Task: estimate the r2SCAN meta-GGA result for Al<sub>5</sub>CrV<sub>3</sub> in Imm2, orthorhombic (remark: doubtful: the cell and its end members may not have kept one structure).
Answer: mixing energy relative to V<sub>4</sub>Al<sub>5</sub> and Cr<sub>4</sub>Al<sub>5</sub> in the I4/mmm structure -39.97 meV per atom